Calculated properties

## amorphous indium gallium zinc oxide with an atomic ratio of In:Ga:Zn = 3:2:1, In atom (bonded to 6 O; 2.82 Å from the defect) at interstitial H (charge -1; as H on metal; nearest metals In at 1.9 Å, In at 2.2 Å, In at 2.7 Å, In at 2.8 Å and Ga at 2.9 Å)
HSE06 on r2SCAN geometries results
remark: such values missed their lab check, which had only other elements; a learned potential made the glass; usually not the lowest form at this charge
¹¹⁵In NQCC (C_Q): 212 MHz

## amorphous In-Ga oxide (In:Ga = 1:2), In atom (with a share of the trapped electrons; neighbours O at 2.13, 2.14, 2.22 and 2.25 Å; H at 2.33 Å; nearest metal Ga at 2.62 Å; 1.63 Å from the defect) at an O vacancy holding one H (charge -1; as H on metal; the missing O was bonded to 2 In and 1 Ga; nearest metals In at 1.6 Å, Ga at 1.8 Å, In at 2.5 Å, Ga at 3.1 Å and Ga at 3.3 Å)
LAK on r2SCAN geometries results
remark: such values missed their lab check, which had only other elements; a learned potential made the glass; metals trap two of the electrons, and in HSE06 such forms are almost never as stable as charge +1
¹¹⁵In NQCC (C_Q): -225 MHz
electric field gradient asymmetry parameter: 0.34

## amorphous ternary oxide containing indium and zinc in a mole ratio of 1 to 3, In atom (bonded to 6 O; 3.18 Å from the defect) at an O vacancy with one H 3.9 Å away (charge -1; as H on metal; the missing O was bonded to 1 In and 3 Zn; the metals nearest to the vacant site are Zn at 1.5 Å, Zn at 1.7 Å, Zn at 1.8 Å, Zn at 2.6 Å and Zn at 2.9 Å)
r²SCAN results
remark: such values missed their lab check, which had only other elements; a learned potential made the glass; metals trap two of the electrons, and in HSE06 such forms are almost never as stable as charge +1
¹¹⁵In NQCC (C_Q): -119 MHz
electric field gradient asymmetry parameter: 0.77

## am-In2O3, In atom (bonded to 6 O; to 5 O without the defect; 2.68 Å from the defect) at interstitial H (charge -1; as a hydroxyl; nearest metals In at 2.6 Å, In at 2.7 Å, In at 2.7 Å, In at 2.9 Å and In at 2.9 Å)
LAK on r2SCAN geometries results
remark: such values missed their lab check, which had only other elements; a learned potential made the glass; metals trap two of the electrons, and in HSE06 such forms are almost never as stable as charge +1; includes a lasting rearrangement of the glass
¹¹⁵In NQCC (C_Q): -205 MHz

## amorphous indium gallium zinc oxide with an atomic ratio of In:Ga:Zn = 10:1:1, In atom (bonded to 6 O; to 5 O without the defect; 2.98 Å from the defect) at an O vacancy holding two H (charge +2; as one H on metal and a hydroxyl; the missing O was bonded to 3 In and 1 Ga; nearest metals Ga at 1.8 Å, In at 2.2 Å, In at 2.5 Å, In at 2.8 Å and In at 3.6 Å)
LAK on r2SCAN geometries results
remark: such values missed their lab check, which had only other elements; a learned potential made the glass; includes a lasting rearrangement of the glass; the sign means little, as η is near 1
¹¹⁵In NQCC (C_Q): -200 MHz

## reduced-density amorphous InGaZnO4 (ρ = 5.24 g cm⁻³), In atom (bonded to 4 O; 3.96 Å from the defect) at an O vacancy (charge +2; the missing O was bonded to 1 In, 1 Ga and 1 Zn; nearest metals Zn at 1.8 Å, In at 2.3 Å, Ga at 2.5 Å, Ga at 3.5 Å and In at 4.0 Å)
r²SCAN results
remark: such values missed their lab check, which had only other elements; a learned potential made the glass; includes a lasting rearrangement of the glass
¹¹⁵In NQCC (C_Q): -147 MHz
electric field gradient asymmetry parameter: 0.35

## amorphous indium gallium zinc oxide with an atomic ratio of In:Ga:Zn = 1:4:1, In atom (bonded to 5 O; 3.80 Å from the defect) at interstitial H (charge -1; as H on metal; nearest metals Ga at 1.6 Å, Ga at 2.1 Å, In at 3.1 Å, Ga at 3.3 Å and Ga at 3.4 Å)
LAK on r2SCAN geometries results
remark: such values missed their lab check, which had only other elements; a learned potential made the glass; usually not the lowest form at this charge; includes a lasting rearrangement of the glass
¹¹⁵In NQCC (C_Q): -302 MHz

## amorphous ternary oxide containing indium and gallium in a mole ratio of 1 to 1, In atom (bonded to 6 O; to 5 O without the defect; 3.82 Å from the defect) at interstitial H (charge -1; as H on metal; nearest metals Ga at 1.8 Å, In at 2.1 Å, In at 2.3 Å, In at 3.0 Å and Ga at 3.3 Å)
LAK on r2SCAN geometries results
remark: such values missed their lab check, which had only other elements; a learned potential made the glass; usually not the lowest form at this charge
¹¹⁵In NQCC (C_Q): 325 MHz